First-principles data

one Cr adatom on the clean monoclinic ZrO<sub>2</sub>(-111) surface | transition-state theory on rev-vdW-DF2 with r²SCAN+rVV10's prefactor (remark: the same calculation in r2SCAN+rVV10 missed its lab check on barriers; assumes that the spin changes freely along the path) | per-path rate constant for hopping in the lowest-barrier direction at 25 °C 0.092 s⁻¹ | per-path rate constant for hopping in the lowest-barrier direction at 100 °C 81 s⁻¹ | per-path rate constant for hopping in the lowest-barrier direction at 250 °C 190000 s⁻¹ | per-path rate constant for hopping in the lowest-barrier direction at 400 °C 1.4e+07 s⁻¹
individual Ti adatom on Ta(110) at +3% (tensile) in-plane biaxial strain | transition-state theory on r²SCAN+rVV10 (remark: not checked against measurements; functionals disagree on its spin) | per-path rate constant for hopping in the lowest-barrier direction at 25 °C 6.1e+07 s⁻¹ | per-path rate constant for hopping in the lowest-barrier direction at 100 °C 5.1e+08 s⁻¹ | per-path rate constant for hopping in the lowest-barrier direction at 250 °C 5.7e+09 s⁻¹ | per-path rate constant for hopping in the lowest-barrier direction at 400 °C 2.2e+10 s⁻¹
one Sb atom adsorbed on Si(111) with each topmost Si atom capped by a single F | transition-state theory on r²SCAN+rVV10 (remark: this method missed its lab check on barriers; the adatom is metastable, as it's lower once it enters or rearranges the surface; an idealized termination; the prefactor is assumed, and may be tenfold off; only a scale, as the barrier is under 3 kT) | per-path rate constant for hopping in the lowest-barrier direction at 25 °C 4e+12 s⁻¹ | per-path rate constant for hopping in the lowest-barrier direction at 100 °C 5.5e+12 s⁻¹ | per-path rate constant for hopping in the lowest-barrier direction at 250 °C 8.5e+12 s⁻¹ | per-path rate constant for hopping in the lowest-barrier direction at 400 °C 1.2e+13 s⁻¹
individual Au adatom on Ir(111) at +1.5% (tensile) in-plane biaxial strain | transition-state theory on RPBE with r²SCAN+rVV10's prefactor (remark: not checked against measurements; only a scale, as the barrier is under 3 kT) | per-path rate constant for hopping in the lowest-barrier direction at 400 °C 1e+11 s⁻¹